r2SCAN run on Na2HgGeO4 (#7) finished: bulk elastic modulus = 68 GPa
r2SCAN+rVV10 run on ZnGaAsTe (#164) finished: bulk elastic modulus = 33 GPa
r2SCAN run on Nb2Ni3Si (niobium nickel silicide) (#212) finished: bulk elastic modulus = 225 GPa
r2SCAN run on Ba2WO2N2 (#14) finished: bulk elastic modulus = 69 GPa